Calculated properties

Compound & Symmetry & System & Theory & Remark & Result \\
\hline
tantalum hemicarbide & P-3m1 & copper dopant on a tantalum site, rich limits from the elemental reference phases or the onset of spontaneous vacancy formation, neglecting secondary compound phases & PBEsol on r²SCAN geometries & not checked against measurements & Cu impurity formation energy in the Ta-rich limit, referenced to bulk Cu 3.48 eV; Cu impurity formation energy in the C-rich limit, referenced to bulk Cu 2.48 eV \\
the reaction RhCl(CO)2* → RhCl(CO)* + CO* on Rh(111) precovered with 6.0 H per nm² & - & 1.01 nm² cell & harmonic transition-state theory on r²SCAN+rVV10//rev-vdW-DF2 & the same calculation in rev-vdW-DF2 missed its lab check on clean surfaces' barriers; the saddle has no imaginary mode on a rigid slab; the saddle is mainly another motion than the bond's breaking; the slab's lower magnetic state isn't used; may be too fast, as any rise to the separated fragments isn't counted & base-10 logarithm of the forward reaction rate constant in s⁻¹ at 200 °C 11.1; base-10 logarithm of the forward reaction rate constant in s⁻¹ at 300 °C 11.4; base-10 logarithm of the forward reaction rate constant in s⁻¹ at 400 °C 11.6; log10 γ (reaction probability per gas-phase collision with the surface, no blocking by the layer, 300 °C) 0.0 \\
single Cu adatom on one pseudomorphic layer of Au grown on Ru(0001) & - & - & DFT-PBEsol & not checked against measurements; the added element's arrangement is assumed & adatom migration barrier for hopping in the most favorable direction 0.104 eV \\
α-quartz silica & - & aluminum dopant on a silicon site adjacent to a boron dopant on a silicon site, charge -1, spin 1/2, about C1 symmetry, nucleus: Si with 4 O at 1.60 to 1.62 Å, 3.61 Å from the atom with the most spin & DD-PBE0 on HSE06 geometries & HSE06, which gave the structure, may spread the hole too far; the isotropic part lacks core polarization & isotropic hyperfine interaction with the ²⁹Si nucleus 0.32 MHz; anisotropic ²⁹Si hyperfine constant b (A∥ = a + 2b) -0.57 MHz \\
(100) surface of Si0.5Ge0.5 with each dimer capped by OH at silicon and H at germanium, the groups alternating sides along the row & - & surface Si atom (bonded to O, Si and 2 Ge; 1.6 Å below the surface's top heavy atom; one of 2 alike) & r²SCAN on r²SCAN+rVV10 geometries & one random arrangement of the alloy & Bader effective charge of silicon in the ground state 1.06 e; Bader charge on Si in the core-hole state, including the charge of the hole 0.18 e \\
elementary step Si2H6* + I* → SiH3SiH2* + HI* on hexagonal MoSi2(10-11) with Si termination & - & - & harmonic transition-state theory on rev-vdW-DF2 & this method missed its lab check on barriers; the surface itself rearranges & log10 of the forward rate constant in s⁻¹ at 200 °C, per site at unit coverages -3.1; log10 of the forward rate constant in s⁻¹ at 300 °C, per site at unit coverages -0.5; log10 of the forward rate constant in s⁻¹ at 400 °C, per site at unit coverages 1.4 \\
CO2 adsorbed on hydroxylated m-ZrO2(-111), 4.5 bridging OH nm⁻² & - & not dissociated, surface concentration 0.75E14 cm-2 & r²SCAN+rVV10 & not checked against measurements; a bond of the surface opens & energy of adsorption, negative when adsorption is favorable -1.16 eV \\
layer of NH adsorbed on the silicon-terminated (021) face of ZrSi2 (indexed with c < a < b) & - & slab cell with a surface area of 0.92 nm² & rev-vdW-DF2 & the surface itself rearranges & Φ at 8.7 adsorbates per nm² 3.44 eV; average Bader charge per adsorbate at a coverage of 8.7 nm⁻² -1.41 e; Φ at 10.9 adsorbates per nm² 3.32 eV; average Bader charge per adsorbate at a coverage of 10.9 nm⁻² -1.42 e; Φ at 13.1 adsorbates per nm² 3.05 eV; average Bader charge per adsorbate at a coverage of 13.1 nm⁻² -1.45 e \\
BN & F-43m & vacancy of B, charge -1, spin 1, about Cs symmetry, nucleus: B with 4 N at 1.51 to 1.60 Å, 3.04 Å from the atom with the most spin, mean of 2 alike & r²SCAN on HSE06 geometries & in a test radical the isotropic part was over 25% off the all-electron value & isotropic ¹¹B hyperfine coupling constant -4.91 MHz; axial part b of the boron-11 hyperfine tensor (where A∥ = a + 2b) 0.96 MHz \\
AlN(0001) (3 NH2 + 1 NH3 on every four surface Al atoms) with the surface product of N-H* + MoO2Cl2 → N-MoO2Cl* + HCl & - & H2 adsorbed, in-plane cell area 1.00 nm² & rev-vdW-DF2//r²SCAN+rVV10 & not checked against measurements; the polar slab has an unscreened field; the precursor's own reaction is doubtful; the reference surface relaxed to a lower form & E_ads of the molecule (negative = bound) -0.09 eV \\
splitting of a free SeHI molecule into neutral SeI and H fragments & - & - & ωB97M-V//ωB97X-D3(BJ) & not checked against measurements & D_0 2.93 eV \\
α-Al2O3 & R-3c & Ge on Al's site, charge -1, atom: Ge with 6 O at 2.07 to 2.30 Å, part of the defect & r²SCAN ΔSCF & such values missed their lab check & Ge 2p binding energy minus that of germanium substituting for aluminum in charge state +1 -3.07 eV; initial-state component of the Ge 2p XPS chemical shift, referenced to germanium substituting for aluminum in the +1 charge state -2.97 eV; final-state contribution to the Ge 2p core-level shift relative to Ge on the Al site in charge state +1 -0.10 eV \\
SiGe (F-43m) at a substitutional In doping level of 8.7×10²⁰ cm⁻³ (Ge-site dopant fraction x = 3.7%) & - & chemically ordered alloy, periodic neutral impurities, r2SCAN lattice of the undoped host, spin-orbit coupling neglected & DFT-r2SCAN & the same calculation in HSE06 missed its lab check & rigid-band optical mass of the undoped host at the same hole density 0.325 m_0; bare plasma frequency ω_p of the pristine host under rigid-band p-type doping to the same carrier density 1.92 eV \\
amorphous InGaZnO4 & - & O atom (bonded to 2 In, 1 Ga and 1 Zn; to 1 In, 1 Ga and 1 Zn without the defect; 3.87 Å from the defect) at an O vacancy holding one H (charge -1; as H on metal; the missing O was bonded to 2 In and 2 Zn; nearest metals Zn at 1.6 Å, Zn at 2.2 Å, In at 2.3 Å, In at 2.6 Å and Zn at 3.1 Å) & DFT-r2SCAN & not checked against measurements; a learned potential made the glass; it may ionize in a larger cell; metals trap two of the electrons, and in HSE06 such forms are almost never as stable as charge +1; includes a lasting rearrangement of the glass; without the cell's charged background, about 0.2 eV higher per unit of positive charge; with the core hole its sign may differ & O 1s binding energy shift without final-state effects, relative to the O average in the defect-free film 0.34 eV; O 1s binding energy shift without final-state effects, relative to the same atom in the absence of the defect 0.07 eV \\
aqueous cleavage of the Si-N bond of Si(OSi(OH)3)(OH)2-NHSiH3 (a cluster model of nitride with silica on it) by water (helped by H3PO4) & - & associative attack at 1 molar etchant, with 3 more water molecules included explicitly & r²SCAN-D4/SMD//B3LYP-D4 & this method missed its lab check; ωB97M-V's Si-N barriers are far below those from measured etch rates & effective activation Gibbs energy at 25 °C (maximum rise above the lowest preceding minimum, reactants included) 30.7 kJ mol⁻¹; per-bond log10 TST rate (rate in s⁻¹) for 1 M etchant at T = 25 °C 7.4 \\
aminated monoclinic HfO2(001) (3.8 bridging NH2/nm², 3.8 bridging OH/nm²) after adsorption of 1.9 HCl/nm² & - & 1.05 nm² slab cell & r²SCAN+rVV10 & a rebuilt layer, which a real surface needn't reach; the starting surface has a lower form & ⟨q_Bader⟩ before modification, surface Hf sites taking up 1 added Cl 2.68 e; Q_Bader (mean, after modification) of surface Hf bonded to 1 added Cl 2.69 e; mean length of the intact back bonds to N, O before the modification (surface Hf bonded to 1 Cl of the added atoms) 2.130 Å; mean length of the intact back bonds to N, O after the modification (surface Hf bonded to 1 Cl of the added atoms) 2.162 Å \\
Mo atom dissolved interstitially in amorphous SiBCN with 8% H content & - & charge state q = 0, lowest-energy site per supercell, averaged over supercells & DFT-r2SCAN & this method missed its lab check; the glass is a bond-switching model; the guest binds to a flaw of the glass in some cells & distance from Mo to its nearest neighbor 2.01 Å \\
amorphous 3:1:2 indium-gallium-zinc oxide & - & O atom (bonded to 2 In and 2 Zn at 1.92 to 2.23 Å), no defects, quench #2 & LAK on r²SCAN geometries & such values missed their lab check; a learned potential made the glass & oxygen-17 quadrupolar coupling C_Q -1.71 MHz \\
Pd/Si-terminated Fe2P-type Pd2Si(0001) with one adsorbed O atom per cell & - & cut with its top layer 1.75 Å above the next (Pd/Si) layer, termination variant 1, 145 Å² surface cell & PBEsol + Boltzmann transport & the same calculation in r2SCAN missed its lab check on pure metals & surface diffuseness 1 − p (0 = fully specular) 0.309; (ρ − ρ_bulk)·d per surface of a thick film 16.00 μΩ cm nm; diffuse scattering cross section per defect 35.9 Å²; increase in ρt over the clean surface, normalized to 1 defect per nm² 18.60 μΩ cm nm \\
beta-Si3N4 & P63/m & Nb on Si's site, net spin 2 μB at charge -1 and 1 μB at charge -2 & DFT-HSE06 & such energies were too low in their lab check & vertical optical ionization energy, electron to the conduction band, initial charge state -2 1.86 eV; photon energy of vertical emission on hole capture at charge -2, if radiative 3.91 eV \\
Zr-doped In2O3 (Ia-3, 9.5×10²⁰ cm⁻³, 3.12% of In sites substituted) & - & neutral dopant in a periodic supercell, site coordinated by 6 O, undoped r2SCAN lattice parameters, site symmetry 2, without SOC & LAK on r²SCAN geometries & not checked against measurements; another form is close in energy, and other methods may prefer it & n/N_D 1 \\
IrAl & Pm-3m & freestanding (111) thin film (t = 0.43 nm), thickness 5 atomic layers, two Al-terminated surfaces, T = 300 K, I ∥ [1-21] & PBEsol on rescaled r²SCAN geometries & not checked against measurements & ballistic conductance divided by width (G_b/W) 4.31 G₀/nm; Sharvin conductance per unit area 0.774 ×10¹⁵ S/m²; ratio of ballistic conductance per cross-sectional area to that of the bulk 2.38; ratio of electrical conductivity to that of the bulk for a common constant relaxation time 1.46 \\
tetragonal HfO2:La,Ta (P42/nmc, 6.25% La and 6.25% Ta relative to all cations) & - & -2% biaxial strain relative to the polar phase's (001) plane, lowest-energy orientation for this phase, one Hf28La2Ta2O64 SQS cell & DFT-PBEsol & not checked against measurements; the tetragonal cell is distorted, and is tetragonal only on average & pseudocubic lattice parameter, shortest axis 4.955 Å; intermediate pseudocubic lattice constant 5.146 Å; longest pseudocubic lattice parameter 5.297 Å \\
the reaction SiH3OC(CH3)(CHC(CH3)(O))* → SiH2OC(CH3)(CHC(CH3)(O))* + H* on Mo(321) & - & - & harmonic transition-state theory on r²SCAN+rVV10//rev-vdW-DF2 & the same calculation in rev-vdW-DF2 missed its lab check on barriers; it probably has a faster way to split & log10 of the reverse rate constant in s⁻¹ at 300 °C, per site at unit coverages -2.0; log10 γ at 300 °C, γ = reaction probability per gas-surface collision 0.0 \\
the reaction CHNH* → CH* + NH* on Pt(111) & - & - & optB88-vdW//rev-vdW-DF2 & the same calculation in rev-vdW-DF2 missed its lab check & barrier height from the adsorbed reactant to the transition state 1.84 eV \\
reaction Al(dmap)I* → AlI* + dmap* on Al-terminated θ-CuAl2(001) & - & dmap: 1-dimethylamino-2-propoxide & rev-vdW-DF2 & DFT didn't follow the whole path & Al-O bond length in the transition state (breaking bond) 2.64 Å; absolute value of the transition-state imaginary frequency, frozen slab 139 cm-1; net charge on the adsorbate at the saddle point (Bader partitioning) -1.07 e; ZPE difference between transition state and initial state -0.04 eV \\
reaction CH* → C* + H* on Ni/Si-terminated NiSi(111) precovered with 7.8 Si per nm² & - & slab cell with a surface area of 1.16 nm² & harmonic transition-state theory on r²SCAN+rVV10//rev-vdW-DF2 & the same calculation in rev-vdW-DF2 missed its lab check on clean surfaces' barriers; the surface itself rearranges & base-10 logarithm of the forward reaction rate constant in s⁻¹ at 200 °C -6.8; base-10 logarithm of the forward reaction rate constant in s⁻¹ at 300 °C -3.2; base-10 logarithm of the forward reaction rate constant in s⁻¹ at 400 °C -0.8; log10 of the reverse rate constant in s⁻¹ at 300 °C, per site at unit coverages 0.0 \\
wurtzite zinc oxide & P63mc & gold dopant on a zinc site, charge +2, spin 1/2, about Cs symmetry, nucleus: O with 1 Au at 2.03 Å and 3 Zn at 2.04 to 2.10 Å, 3.13 Å from the atom with the most spin & PBEsol on HSE06 geometries & - & isotropic hyperfine interaction with the oxygen-17 nucleus -1.48 MHz; oxygen-17 anisotropic hyperfine constant b, defined by A∥ = a + 2b -2.94 MHz; ¹⁷O quadrupolar coupling constant C_Q -6.59 MHz; ∫(ρ↑ − ρ↓) dV over the atom's Voronoi cell 0.014 electrons \\
zinc blende aluminum arsenide & F-43m & tellurium dopant on an arsenic site & DD-RSH-CAM & - & nearest-neighbor Te-Al distance (charge state +1) 2.66 Å; Te dopant offset from the lattice site at q = +1 0.01 Å \\
amorphous In-Ga-Zn oxide (In:Ga:Zn = 5:1:6) & - & O atom (neighbours Zn at 1.95 Å (which has 4 O), In at 2.04 Å (5 O), In at 2.09 Å (6 O)), defect-free, quenched sample 4, 1 eV broadening, energy scale calibrated to ZnO's measured peak & r²SCAN with half a core hole & not checked against measurements; a learned potential made the glass & peak absorption cross section at the oxygen K edge (1st peak out of 3) 0.79 Mb; oxygen K-edge photoabsorption cross section at peak 2 of 3 1.08 Mb; oxygen K-edge X-ray absorption cross section at peak 3 of 3 0.86 Mb \\
HfAl2O5 glass & - & reaction Hf-O + HF → Hf-F + H-O of one molecule with one Hf-O bond, for one 2.01 Å bond chosen for a low-energy transition state, attacked Hf bonded to 6 O, leaving O bonded to 2 Al and 1 Hf at 107° and 136° to that bond & r²SCAN+rVV10 & this method missed its lab check on reaction energies; a learned potential made the glass; other bonds change too; the search is unsure in glasses with a metal; the molecule falls apart with no barrier; the attacked bond doesn't fully break & ΔG_rxn (25 °C, each gas at 1 bar) 0.29 eV; ΔG_rxn (400 °C, each gas at 1 bar) 0.89 eV; ΔG_rxn (900 °C, each gas at 1 bar) 1.66 eV \\
otherwise pristine 2×1-reconstructed silicon (001) surface & - & band of the Ge-H stretch of GeH bonded to Ge and two Si (one mode per cell) at the reacting site before the step Cl* + H* → HCl(g) (at the two atoms of one dimer (Ge-Cl and Ge-H)), 2.4 nm² per periodic cell & rev-vdW-DF2 & - & harmonic frequency 1999 cm-1 \\